First-principles data

Compound; System; Functional; Remark; Theoretical undoped host band gap [eV]
R3m-phase InGaZnO4 doped on the Zn site at La/(La + Zn) = 25 at.% (3.1×10²¹ La atoms/cm³); crystal with Ga and Zn in separate layers, periodic array of neutral dopants, at the undoped r2SCAN lattice, no spin-orbit coupling; TASK on r2SCAN geometries; not checked against measurements; 2.669